- monoclinic Mg$_2$NiP$_2$ (space group P2$_1$/m): r²SCAN+rVV10 energy of formation -0.5 eV per atom
- tetragonal CaMg$_3$S$_4$ (space group I$\bar{4}$2m): r²SCAN energy of formation -1.7 eV per atom
- tetragonal ordered ZnTe$_{0.5}$S$_{0.5}$ (space group P4$_1$2$_1$2): r²SCAN+rVV10 energy of formation -0.7 eV per atom
- tetragonal Ca$_3$SiSe$_5$ (space group P4$_2$/mcm): r²SCAN energy of formation -1.6 eV per atom
- monoclinic PdTiO$_4$ (space group P2$_1$/c), spin-restricted: r²SCAN energy of formation -1.9 eV per atom
- Sc2Ga3N5 (space group Pmn21): r²SCAN energy of formation -1.2 eV per atom
- monoclinic RbAg$_2$F$_4$ (space group P2$_1$/m): r²SCAN energy of formation -1.8 eV per atom
- rhombohedral cobalt monoboride (space group R$\bar{3}$m): r²SCAN energy of formation 0.0 eV per atom
- SrGe2O4 (space group P21/c): r²SCAN energy of formation -2.1 eV per atom
- cubic Rb$_2$HfTeO$_6$ (space group Fm$\bar{3}$m): r²SCAN+rVV10 energy of formation -2.3 eV per atom
- monoclinic Nb$_3$S$_4$ (space group C2/m): r²SCAN+rVV10 energy of formation -1.3 eV per atom
- rhombohedral Be$_4$CN (space group R$\bar{3}$m): r²SCAN energy of formation -0.4 eV per atom